compound, symmetry, case, method, remark, result
CaCuSb, P63/mmc, -, DFT-r2SCAN, "doubtful: the average over energy may be far from the value at the Fermi level itself, and can even change the other way", density of states within about 0.4 eV of the Fermi energy 0.186 states/eV per atom
Y5Ru2O12, C2/m, "Fe_Ru center, on 1 of 4 sublattice sites", DFT-PBEsol, doubtful: two programs disagree under PBEsol, total spin magnetic moment of the cell 12 Bohr magnetons; maximum atom-resolved spin moment 3.040 Bohr magnetons
Pb3Sn2S5, C2/m, "(010) face, 8.2 Å thick film", DFT-PBEsol, -, valence band maximum below the vacuum level 4.36 eV
SrCaPd6Ga, Cm, -, PET-OMAD-S (machine-learned potential), -, formation energy from the elements -0.59 eV/atom